Calculated properties

compound	space group	theory	directionally averaged hole effective mass (harmonic mean) [m₀]	modulus of rigidity (Hill average) [GPa]	VRH-averaged elastic modulus E [GPa]	elastic stiffness c11 [GPa]	elastic stiffness c12 [GPa]
tetragonal Al4P3As	#121	PBEsol	0.316	44.12	112.5	122.8	63.29